Calculated properties

a-InGaZnO₄ (cooling rate 270 K/ps), O atom (bonded to 2 Ga and 1 Zn; 2.90 Å from the defect) at an O vacancy (charge +2; the missing O was bonded to 1 In, 1 Ga and 2 Zn; nearest metals In at 2.2 Å, Ga at 2.4 Å, Zn at 2.4 Å, Zn at 2.5 Å and In at 3.6 Å) | r2SCAN (remark: such values missed their lab check; a learned potential made the glass) | quadrupole coupling C_Q of ¹⁷O: 5.20 MHz | field-gradient asymmetry η: 0.83